DFT results

zirconium trisulfide (#11), tellurium on the zirconium site, sublattice concentration 1/8 by rVV10 -> substitutional energy 5.92 eV
palladium monotelluride (#166), selenium on the tellurium site, sublattice concentration 1/14 by LDA (remark: doubtful: it includes the strain energy of another functional's geometry) -> substitutional energy 0.15 eV
MgAgAs-type GePtTi, molybdenum on the germanium site, sublattice concentration 1/8 by PBEsol -> substitutional energy 4.51 eV
PSbSnZn (#24), carbon on the phosphorus site, sublattice concentration 1/8 by optPBE-vdW -> substitutional energy 2.74 eV